DFT results

compound & space group & system & functional & result \\
\hline
monoclinic PdIBr & P2$_1$/c & - & r2SCAN+rVV10 & calculated Kane energy E$_P$ of the lowest direct interband transition 0.13 eV \\
cubic sodium copper sulfide NaCu$_3$S$_2$ & Fd$\bar{3}$m & - & r2SCAN & calculated Kane energy E$_P$ of the lowest direct interband transition 0.00 eV \\
alpha-TeO2 & P41212 & - & r2SCAN & calculated Kane energy E$_P$ of the lowest direct interband transition 0.55 eV \\
orthorhombic dilead oxide carbonate & P2$_1$2$_1$2$_1$ & gap: HSE06, wavelength: 589, thickness: 500 & r2SCAN+rVV10 & calculated Kane energy E$_P$ of the lowest direct interband transition 0.52 eV \\
monoclinic NaSbS2 & C2/c & - & r2SCAN+rVV10 & calculated Kane energy E$_P$ of the lowest direct interband transition 0.00 eV; calculated absorption onset relative to the band gap 0.39 eV \\
tetragonal silver tetrachloropalladate(II) & P4/mmm & - & r2SCAN+rVV10 & calculated Kane energy E$_P$ of the lowest direct interband transition 0.00 eV \\
cubic indium zirconium bromide In$_2$ZrBr$_6$ & Fm$\bar{3}$m & - & r2SCAN & calculated Kane energy E$_P$ of the lowest direct interband transition 0.00 eV \\
rhombohedral calcium magnesium gallium phosphide CaMgGaP$_2$ & R$\bar{3}$m & - & r2SCAN+rVV10 & calculated Kane energy E$_P$ of the lowest direct interband transition 0.77 eV; calculated absorption onset relative to the band gap 0.80 eV \\
AgNbMoO6 & P-1 & - & r2SCAN & calculated Kane energy E$_P$ of the lowest direct interband transition 0.05 eV \\
rhombohedral Ag$_3$TeS$_3$I & R3m & - & r2SCAN+rVV10 & calculated Kane energy E$_P$ of the lowest direct interband transition 0.57 eV \\
orthorhombic Ba$_3$NbSb$_2$NTe & Pnma & gap: HSE06, wavelength: 589, thickness: 100 & r2SCAN & calculated Kane energy E$_P$ of the lowest direct interband transition 0.50 eV \\
rhombohedral Ca$_3$AsP & R$\bar{3}$ & - & r2SCAN+rVV10 & calculated Kane energy E$_P$ of the lowest direct interband transition 2.75 eV; calculated absorption onset relative to the band gap 0.09 eV \\
NaCuS & Cmcm & - & r2SCAN+rVV10 & calculated Kane energy E$_P$ of the lowest direct interband transition 0.84 eV \\
rhombohedral ordered InSe$_{0.75}$S$_{0.25}$ & R3m & - & r2SCAN+rVV10 & calculated Kane energy E$_P$ of the lowest direct interband transition 2.98 eV \\
triclinic Li$_{11}$Si$_6$As$_5$Te$_{22}$ & P1 & gap: HSE06, wavelength: 589, thickness: 30 & r2SCAN+rVV10 & calculated Kane energy E$_P$ of the lowest direct interband transition 0.10 eV \\
tetragonal lithium silver strontium oxide LiAgSr$_2$O$_4$ & P4/mmm & - & r2SCAN & calculated Kane energy E$_P$ of the lowest direct interband transition 0.00 eV; calculated absorption onset relative to the band gap 0.88 eV \\